Computed values

wurtzite AlN with Li on 4.17% of the cation sites and Hf on 8.33% of the cation sites, stress-free, one quasi-random Al42Hf4Li2N48 cell | DFT (LDA) (remark: the same calculation in r2SCAN+rVV10 missed its lab check) | squared thickness-mode coupling factor k_t² 12.1 %
wurtzite-phase AlN, (0001) film, biaxial in-plane strain of +2% | DFT-PBEsol (remark: the same calculation in r2SCAN+rVV10 missed its lab check) | squared thickness-mode coupling factor k_t² 13.0 %
wurtzite GaN with Y on 50% of the cation sites, stress-free, one quasi-random Ga24Y24N48 cell | hybrid DFT (HSE06) (remark: not checked against measurements) | squared thickness-mode coupling factor k_t² 20.4 %
zirconium-doped wurtzite GaN (6.25% of the cation sites) with 2.08% compensating cation vacancies, cell and ions relaxed to zero stress, single Ga$_{44}$Zr$_{3}$N$_{48}$ SQS cell | DFT-PBEsol (remark: not checked against measurements) | squared thickness-mode coupling factor k_t² 2.2 %
wurtzite-phase ZnO, (0001) film, biaxial in-plane strain of +3% | r2SCAN+rVV10 (remark: not checked against measurements) | squared thickness-mode coupling factor k_t² 18.6 %
wurtzite ZnO containing 25 at.% cadmium relative to total cations, (0001)-oriented film at +1% biaxial strain, single Zn$_{36}$Cd$_{12}$O$_{48}$ special quasirandom structure | DFT-PBEsol (remark: not checked against measurements; the gap is narrow, which makes responses unsure) | squared thickness-mode coupling factor k_t² 10.8 %
wurtzite-structure GaN containing 2.08 at.% lithium and 4.17 at.% titanium relative to total cations, cell and ions relaxed to zero stress, single Ga$_{45}$Ti$_{2}$LiN$_{48}$ SQS cell | DFT-PBEsol (remark: not checked against measurements) | squared thickness-mode coupling factor k_t² 1.7 %
wurtzite-phase Zn$_{0.67}$Mg$_{0.33}$O in which sulfur occupies 2.08% of the anion positions, cell and ions relaxed to zero stress, single Zn$_{32}$Mg$_{16}$O$_{47}$S SQS cell | hybrid DFT (HSE06) (remark: not checked against measurements) | squared thickness-mode coupling factor k_t² 11.0 %
wurtzite-phase GaN, (0001) film, biaxial in-plane strain of -3% | r2SCAN+rVV10 (remark: not checked against measurements) | squared thickness-mode coupling factor k_t² 0.6 %
wurtzite Al0.75Sc0.25N with Y on 16.7% of the cation sites, (0001) film at 0% biaxial strain, one quasi-random Al28Sc12Y8N48 cell | r2SCAN+rVV10 (remark: this method missed its lab check) | squared thickness-mode coupling factor k_t² 20.7 %
wurtzite-structure AlN containing 12.5 at.% strontium and 12.5 at.% tin relative to total cations, cell and ions relaxed to zero stress, single Al$_{36}$Sr$_{6}$Sn$_{6}$N$_{48}$ SQS cell | r2SCAN+rVV10 (remark: this method missed its lab check) | squared thickness-mode coupling factor k_t² 4.3 %
wurtzite-structure AlN containing 4.17 at.% beryllium and 4.17 at.% tin relative to total cations, cell and ions relaxed to zero stress, single Al$_{44}$Be$_{2}$Sn$_{2}$N$_{48}$ SQS cell | hybrid DFT (HSE06) (remark: the same calculation in r2SCAN+rVV10 missed its lab check) | squared thickness-mode coupling factor k_t² 6.8 %
wurtzite AlN containing 16.7 at.% lanthanum relative to total cations, (0001)-oriented film at +1% biaxial strain, single Al$_{40}$La$_{8}$N$_{48}$ special quasirandom structure | DFT (LDA) (remark: the same calculation in r2SCAN+rVV10 missed its lab check) | squared thickness-mode coupling factor k_t² 6.4 %
wurtzite AlN containing 33.3 at.% indium relative to total cations, cell and ions relaxed to zero stress, single Al$_{32}$In$_{16}$N$_{48}$ SQS cell | r2SCAN+rVV10 (remark: this method missed its lab check) | squared thickness-mode coupling factor k_t² 5.3 %
wurtzite AlN with Mg on 4.17% of the cation sites and Ge on 4.17% of the cation sites, stress-free, one quasi-random Al44Mg2Ge2N48 cell | DFT (LDA) (remark: the same calculation in r2SCAN+rVV10 missed its lab check) | squared thickness-mode coupling factor k_t² 7.8 %
wurtzite-structure AlN containing 8.33 at.% magnesium and 8.33 at.% hafnium relative to total cations, (0001)-oriented film at +2% biaxial strain, single Al$_{40}$Mg$_{4}$Hf$_{4}$N$_{48}$ special quasirandom structure | DFT (LDA) (remark: the same calculation in r2SCAN+rVV10 missed its lab check) | squared thickness-mode coupling factor k_t² 22.5 %